Simulation summary

Compound & Symmetry & System & Method & Remark & Result \\
\hline
AsBr + O⁺ + 2e⁻ channel in the electron ionization of gas-phase AsOBr & - & - & ωB97M-V//ωB97X-D3(BJ) & not checked against measurements & thermochemical threshold energy at 0 K 18.83 eV \\
the gas-phase reaction Al(dmap)I2 → Al(CH3)I2 + CH3N(CH3)CH2CHO & - & dmap: 1-dimethylamino-2-propoxide & PBE0-D3(BJ) & the same calculation in ωB97M-V missed its lab check on main-group barriers; the saddle lies below the separated products & activation enthalpy at 298 K (one step) 276.1 kJ/mol; activation entropy at 298 K and 1 bar (one step) 0 J/(mol K) \\
ordered Hf$_{0.5}$Zr$_{0.5}$O$_2$ & #7 & Al incorporated on the Hf sublattice (Al$_{\mathrm{Hf}}$), polar orthorhombic phase, Hf and Zr in alternate (001) planes, charge +1, spin 1, about C1 symmetry, nucleus: O with 2 Zr at 2.04 to 2.16 Å and 1 Hf at 2.05 Å, 2.72 Å from the atom with the most spin & DFT-HSE06 & a lower, rearranged state exists & principal ¹⁷O hyperfine value (smallest in size) -2.55 MHz; principal ¹⁷O hyperfine value (middle in size) -2.63 MHz; principal ¹⁷O hyperfine value (largest in size) -13.5 MHz; core-polarization part of the isotropic ¹⁷O hyperfine coupling 2.88 MHz \\
amorphous Ga-Zn-O with Ga:Zn = 1:5 & - & Zn atom (with a share of the trapped electrons; neighbours O at 1.95, 1.97 and 2.16 Å; nearest metal Zn at 2.55 Å; 1.59 Å from the defect) at an O vacancy (charge 0; the missing O was bonded to 4 Zn; nearest metals Zn at 1.6 Å, Zn at 1.7 Å, Zn at 1.7 Å, Zn at 1.9 Å and Zn at 3.7 Å) & DFT-r2SCAN & not checked against measurements; a learned potential made the glass; with the core hole its sign may differ & initial-state Zn 1s binding-energy shift (relative to its element's mean in the defect-free film) 1.16 eV; initial-state Zn 1s binding-energy shift (relative to the same atom without the defect) 1.34 eV \\
non-crystalline SiO$_2$ with 4.1 surface OH groups per square nanometer & - & bis(2,4-dimethylpentadienyl)ruthenium adsorbed, lateral cell area: 1.45 nm² & optB88-vdW//r²SCAN+rVV10 & not checked against measurements; one patch of a glass that a learned potential made; the slab has a lower form & molecular adsorption energy (negative if bound) -1.51 eV \\
CCH$_2$OH + O → CCHOH + OH reaction with all species adsorbed on Ru(0001) & - & - & RPBE//rev-vdW-DF2 & not checked against measurements & reaction energy (each species adsorbed separately) 0.22 eV \\
cubic InP & #216 & As incorporated on the In sublattice (As$_{\mathrm{In}}$), electrically neutral, 1x10^20 defects/cc & PBEsol (partly with r²SCAN force constants) + T-matrix and Boltzmann transport & the same calculation in r2SCAN missed its lab check; from a small supercell, whose images affect the defect strongly & lattice thermal conductivity at 200 K 20.1 W/(m K); lattice thermal conductivity at 400 K 12.1 W/(m K); lattice thermal conductivity at 600 K 8.61 W/(m K) \\
gaseous [TaCl5]2 & - & name: tantalum pentachloride dimer & ωB97X-D3(BJ) & - & Ta-Ta distance 3.913 Å; shortest Ta-Cl distance 2.260 Å \\
gas-phase dissociation AlH3(NMe3) → AlH2(NMe3) + H & - & - & B2GP-PLYP-D3(BJ)//ωB97X-D3(BJ) & not checked against measurements & bond dissociation energy at 0 K 3.70 eV \\
cubic BAs & #216 & interstitial N (N$_{\mathrm{i}}$), -1 charge state, 1 × 10²⁰ defects per cm³, at 300 K within the relaxation time approximation, excluding scattering by free carriers & PBEsol (partly with r²SCAN force constants) + T-matrix and Boltzmann transport & the same calculation in r2SCAN missed its lab check on dopants that give free carriers; from a small supercell, whose images affect the defect strongly; rough, as an atom is too loosely held to be harmonic; rough, as it relaxed to another structure than r2SCAN's; that move may be an artifact of one k-point; rough, as its distortion may be an artifact of one k-point & phonon frequency (below which 50% of the heat is carried) 3.6 THz; phonon mean free path (below which 50% of the heat is carried) 250 nm \\
initially bare a-InGaZnO$_4$ after replacement of 7.7 O/nm² with F (2 F per O replaced) & - & lateral cell area of 1.16 nm² & r²SCAN+rVV10 & a rebuilt layer, which a real surface needn't reach; one patch of a glass that a learned potential made & mean Bader charge before the modification (surface Ga bonded to 1 F of the added atoms) 1.96 e; mean Bader charge after the modification (surface Ga bonded to 1 F of the added atoms) 2.00 e; mean length of the intact back bonds to O before the modification (surface Ga bonded to 1 F of the added atoms) 1.899 Å; mean length of the intact back bonds to O after the modification (surface Ga bonded to 1 F of the added atoms) 1.903 Å \\
the reaction Al(C2H5)2* + ScCl3* → Al(C2H5)2Cl* + ScCl2* on Al/Sc-terminated Al3Sc(111) & - & - & RPBE//rev-vdW-DF2 & this method puts whole depositions too far uphill & reaction energy (each species adsorbed separately) 0.77 eV \\
isolated neutral Ne–Zr atom pair & - & energies in the center-of-mass system, classical scattering by the repulsive branch of the lowest state identified & scalar-relativistic MP2 & not checked against measurements; less sure, as one determinant describes the pair poorly & momentum-transfer cross section (at 100 eV) 3.09 Å²; momentum-transfer cross section (at 300 eV) 1.77 Å²; momentum-transfer cross section (at 1000 eV) 0.896 Å²; momentum-transfer cross section (at 3000 eV) 0.407 Å² \\
rutile TiO2 with 1 Sc for Ti and 1 V for Ti in 8 formula units & - & lowest arrangement found, stress-free, space group P1, the ideal rutile cell's axes a ≤ b, single domain at 0 K and fixed strain & DFT (LDA) & the same calculation in r2SCAN+rVV10 missed its lab check; the cell is polar, so this may be a frozen ferroelectric's response; undoped rutile TiO2 comes out much too soft & permittivity between fields of ±1 MV/cm (along c) 78.3; polarization induced by 1 MV/cm (along c, in the stiffer sense) 6.79 μC/cm²; energy density stored at 1 MV/cm (along c, in the stiffer sense) 3.37 J/cm³; polarization induced by 1 MV/cm (along c, in the softer sense) 6.90 μC/cm²; energy density stored at 1 MV/cm (along c, in the softer sense) 3.44 J/cm³ \\
addition MoO$_2$Br$_2$(g) + HCHO(g) → Mo(HCOO)(OH)Br$_2$(g) & - & - & transition-state theory with Eckart tunneling on r²SCAN-D4//ωB97X-D3(BJ) & not checked against measurements; needs a change of spin, so may be far slower; may be far slower at low pressure & log10 of the rate constant in cm³ molecule⁻¹ s⁻¹ (100 °C, singlet path, high-pressure limit) -38.6; log10 of the rate constant in cm³ molecule⁻¹ s⁻¹ (200 °C, singlet path, high-pressure limit) -34.1; log10 of the rate constant in cm³ molecule⁻¹ s⁻¹ (300 °C, singlet path, high-pressure limit) -31.0; log10 of the rate constant in cm³ molecule⁻¹ s⁻¹ (400 °C, singlet path, high-pressure limit) -28.7 \\
bare (100) face of TiN & - & bis(ethylbenzene)molybdenum adsorbed on a full inhibitor layer of pyridine (bound by pyridine → C5H4N* + ½ H2; 4.5 per nm²), less one molecule per cell,, 1.78 nm² periodic slab, gas held at 10 Pa & transition-state theory on r²SCAN+rVV10 & not checked against measurements; a structure isn't fully relaxed; with estimated vibrations & log10 of the equilibrium fractional coverage by the intact molecule, ignoring reactions (250 °C) -9.0 \\
gas-phase dissociative ionization e⁻ + SiH2Et → SiH2⁺ + C2H5 + 2 e⁻ & - & - & CCSD(T)//ωB97X-D3(BJ) & not checked against measurements & thermochemical threshold energy at 0 K 11.67 eV \\
the gas-phase dissociation SbH2(SiMe3)⁻ → SbH(SiMe3) + H⁻ & - & - & ωB97M-V//ωB97X-D3(BJ) & not checked against measurements; the ion is at best metastable & dissociation energy at 0 K 1.50 eV \\
4H-SiC & P63mc & interstitial C, 4H polytype, charge +1, spin 1/2, about C1 symmetry, nucleus: Si with 4 C at 1.83 to 1.87 Å, 1.83 Å from the atom with the most spin & r²SCAN on HSE06 geometries & the isotropic part lacks core polarization & isotropic ²⁹Si hyperfine coupling a -13.3 MHz; axial ²⁹Si hyperfine coupling b (A∥ = a + 2b) -1.67 MHz \\
single Au adatom at a square-microfacet (A-type) step on the Co(0001) surface & - & - & RPBE & - & energy at the step's foot relative to the terrace -0.443 eV \\
dissociation of adsorbed SiF$_4$ into adsorbed SiF$_3$ and F on Si-precovered Mo(321) (16.2 Si atoms per nm²) & - & simulation cell of 1.11 nm² in the surface plane & r²SCAN+rVV10//rev-vdW-DF2 & not checked against measurements; the surface itself rearranges & reaction energy (each species adsorbed separately) -0.14 eV \\
interstitial H near the interface of SiO2 on the polar faces of 4H-SiC & - & 4.6 Å into the 4H-SiC from interface 1, the Si face, (0001), of 4H-SiC against SiO2, bonded to 1 C + 1 Si at charge +1, bonded to 3 Si at charge -1 & DFT-r2SCAN & one site in one model; a metastable level in HSE06; its depth differs with its charge; the same calculation in HSE06 missed its lab check & transition level above valence band of 4H-SiC (0/-1) 0.92 eV \\
reaction CO* → C* + O* on Mo/Si-terminated tetragonal MoSi2(110) & - & - & optB88-vdW//rev-vdW-DF2 & the same calculation in rev-vdW-DF2 missed its lab check; a much lower path may exist & activation barrier from the adsorbed reactant 1.68 eV; energy of the transition state relative to the gas-phase reactant -0.31 eV \\
Cl⁻ formation from gaseous CCl$_2$BrI by electron-induced ion-pair dissociation, leaving CClBrI⁺ & - & - & PBE0-D3(BJ)//ωB97X-D3(BJ) & not checked against measurements & thermochemical threshold energy at 0 K 7.01 eV \\